Task: estimate the GGA-PBEsol result for BaRuF6 (R-3m) (remark: without LO-TO splitting).
Answer: top optical phonon 603 cm-1

Q: What does HSE give for NbCoPtSi2 (I-4m2) (remark: doubtful: the cells may be in different spin or electronic states, so their differences needn't come from the stated change; without LO-TO splitting)?
A: The top optical phonon is 591 cm-1.

Q: What does r²SCAN give for Ba2ZnO3 (C2/c) (remark: without LO-TO splitting)?
A: The top optical phonon is 607 cm-1.

Q: What does SG4 give for Zn5STe4 (I-4) (remark: without LO-TO splitting)?
A: The top optical phonon is 290 cm-1.

Task: estimate the rVV10 result for Cu2ZrCl6 (R3) (remark: without LO-TO splitting).
Answer: top optical phonon 309 cm-1

Q: What does r²SCAN give for In4SbBi3 (P-43m) (remark: without LO-TO splitting)?
A: The top optical phonon is 158 cm-1.

Task: estimate the r²SCAN+D4 result for K2NiF4-type Ca2SiO4 (I4/mmm) (remark: without LO-TO splitting).
Answer: top optical phonon 752 cm-1

Q: What does GGA-PBEsol give for Ag2BaSrSb2 (P-4m2) (remark: without LO-TO splitting)?
A: The top optical phonon is 161 cm-1.

Q: What does PET-OMat-S (machine-learned potential) give for Pt2Al3 (I4/mmm) (remark: without LO-TO splitting)?
A: The top optical phonon is 395 cm-1.

Q: What does r²SCAN give for CsNaSe (P4/nmm) (on the lattice of RbNaSe) (remark: without LO-TO splitting)?
A: The top optical phonon is 208 cm-1.

Task: estimate the GGA-PBEsol result for BaCaBeSb2 (Cmc21) (+0.8% biaxial strain in the (100) plane) (remark: without LO-TO splitting).
Answer: top optical phonon 361 cm-1

Task: estimate the HSE result for TiAl (P4/mmm) (on the lattice of MnAl) (remark: without LO-TO splitting).
Answer: top optical phonon 358 cm-1